First-principles data

## B1 NaCl
GW (G0W0@PBE) results
calculated VBM–CBM gap: 8.06 eV
observed: band gap = 8.97 eV